{"compound": "ZnSe", "space_group": "Fm-3m", "method": "rSCAN", "mean density of states in a window of roughly ±0.2 eV centred on EF [states/eV per atom]": 0.264, "⟨vF⟩ [10⁵ m/s]": 4.377}
{"compound": "VFeIrNi", "space_group": "Pmmm", "system": "-0.5% biaxial strain in the (001) plane", "method": "DFT-r2SCAN", "remark": "doubtful", "mean density of states in a window of roughly ±0.2 eV centred on EF [states/eV per atom]": 0.484, "⟨vF⟩ [10⁵ m/s]": 3.798, "spin polarisation in the vicinity of the Fermi level [%]": -63.93, "maximum atom-resolved spin moment [Bohr magnetons]": 2.770, "E(ε) − E(0) [meV per atom]": 0.624, "average of the two in-plane principal stresses (tension taken as positive) [GPa]": -1.580}